Computed values

Crystal, System, Theory, Remark, Result
reaction RhCp(CO)2* + H* → Rh(CO)2* + CpH* on Rh(211) precovered with 11.2 H per nm², 1.78 nm² cell, harmonic transition-state theory on RPBE//rev-vdW-DF2, "an adsorbate's ring lies on the surface, and has nearly left its metal; the barrier may be too low, as DFT didn't follow the whole path; DFT didn't follow the whole path; may be too fast, as any rise to the separated fragments isn't counted", "log10 of the forward rate constant in s⁻¹ (200 °C, per site at unit coverages) 5.2; log10 of the forward rate constant in s⁻¹ (300 °C, per site at unit coverages) 6.6; log10 of the forward rate constant in s⁻¹ (400 °C, per site at unit coverages) 7.6"
reaction MoO2(acac)2* + O* → MoO2(acac)* + CH3C(O)2CHC(CH3)O* on Mo(321), acac: acetylacetonate, harmonic transition-state theory on optB88-vdW//rev-vdW-DF2, "the same calculation in rev-vdW-DF2 missed its lab check on barriers; a lower path, on which other bonds change too, may exist; the barrier may be far too high, as the path may not begin at the reactant's lowest pose; only an estimate, as no saddle converged", "log10 of the forward rate constant in s⁻¹ (200 °C, per site at unit coverages) -11.5; log10 of the forward rate constant in s⁻¹ (300 °C, per site at unit coverages) -7.3; log10 of the forward rate constant in s⁻¹ (400 °C, per site at unit coverages) -4.4; log10 of the backward rate constant in s⁻¹ (300 °C, per site at unit coverages) -10.2"
surface step AlH₂(acac)* → AlH₂* + acac* on the Ir(111) surface, acac: acetylacetonate, harmonic transition-state theory on rev-vdW-DF2, "this method missed its lab check on barriers; a bond is so stretched that an adsorbate may be little more than its pieces; the barrier may be far too high, as the path may not begin at the reactant's lowest pose", "log10 of the forward rate constant in s⁻¹ (200 °C) -12.9; log10 of the forward rate constant in s⁻¹ (300 °C) -8.7; log10 of the forward rate constant in s⁻¹ (400 °C) -5.7; log10 of the backward rate constant in s⁻¹ (300 °C, per site at unit coverages) 5.0"
reaction RuOF₄* + H* → RuOF₃* + HF* on Ru(0001) precovered with 11.8 H per nm², 1.02 nm² cell, harmonic transition-state theory on optB88-vdW//rev-vdW-DF2, "the same calculation in rev-vdW-DF2 missed its lab check on clean surfaces' barriers; the barrier may be too low, as DFT didn't follow the whole path; DFT didn't follow the whole path; may be too fast, as any rise to the separated fragments isn't counted", "log10 of the forward rate constant in s⁻¹ (200 °C, per site at unit coverages) 5.1; log10 of the forward rate constant in s⁻¹ (300 °C, per site at unit coverages) 6.7; log10 of the forward rate constant in s⁻¹ (400 °C, per site at unit coverages) 7.8"